Calculated properties

At the r²SCAN level, ZrNiAu (I4mm, No. 107) shows a shear modulus of 56 GPa and a Young's modulus of 151 GPa.

At the r2SCAN+rVV10 level, BeGa₂Te₄ (I4̄, No. 82) shows a shear modulus of 27 GPa and a Young's modulus of 66 GPa.

According to r²SCAN, V₂WOs (Fm3̄m, No. 225) has a shear modulus of 141 GPa and a Young's modulus of 364 GPa.

At the r²SCAN level, Zr₃GeN₂ (P6₃/mmc, No. 194) shows a shear modulus of 100 GPa and a Young's modulus of 257 GPa.

At the r²SCAN level, Fe₃Rh₄Ge (P4/mmm, No. 123) shows a shear modulus of 87 GPa and a Young's modulus of 230 GPa.

At the r²SCAN level, LaHf₄N₆ (Cmcm, No. 63) shows a shear modulus of 136 GPa and a Young's modulus of 339 GPa.

At the r²SCAN level, Ti₃InO (Cmcm, No. 63) shows a shear modulus of 65 GPa and a Young's modulus of 169 GPa.

At the r2SCAN+rVV10 level, Cs2Pd3Te4 (Fmmm) shows a shear modulus of 8 GPa and a Young's modulus of 22 GPa.

At the r²SCAN level, HfZrOs₂ (Fm3̄m, No. 225) shows a shear modulus of 120 GPa and a Young's modulus of 307 GPa.

According to GGA-PBEsol, Ti₆ZnSb (P6̄m2, No. 187) has a shear modulus of 39 GPa and a Young's modulus of 106 GPa.

At the r2SCAN+rVV10 level, Mg₃ZrCd₄ (P4/mmm, No. 123) shows a shear modulus of 33 GPa and a Young's modulus of 85 GPa.

According to r²SCAN, ZrGe2 (Fddd) has a shear modulus of 87 GPa and a Young's modulus of 210 GPa.